Compound, Symmetry, Functional, Formation energy from the elements [eV atom⁻¹], measured
1T-NiTe2, P-3m1, r2SCAN, -0.23, formation enthalpy = -21 kcal/mol (298 K)
LuOF, F-43m, HSE06, -3.89, -
BiCl3, Cmcm, r2SCAN, -1.14, BiCl3 (phase not stated): formation enthalpy = -379.1 kJ/mol (298 K)
Sc2Ir5BeB2, P4/mbm, r2SCAN, -0.89, -
LaNiSb, P63/mmc, r2SCAN+rVV10, -0.97, -
Li2PdCl6, P-31m, vdW-DF-cx, -1.09, -
KMg2InCl6, P4/mmm, r2SCAN+rVV10, -1.99, -
KSi3P3, Pmn21, r2SCAN+rVV10, -0.35, -
LiYS2, P-3m1, r2SCAN+rVV10, -2.08, -
UPS, P4/nmm, r2SCAN, -1.48, -
CaPd3, P63/mmc, r2SCAN, -0.49, -
Pb2BiF7, Imm2, r2SCAN, -2.53, -